Compound & Case & Theory & Remark & Distance from Hf to its nearest bonded O neighbour [Å] & Length of the longest hafnium–oxygen bond [Å] \\
\hline
clean (001)-oriented monoclinic HfO$_2$ surface & surface Hf atom (bonded to 5 O; 0.9 Å below the surface's top heavy atom; one of 4 alike) & r²SCAN+rVV10 & the surface is metastable, as it has a lower form & 1.95 & 2.26 \\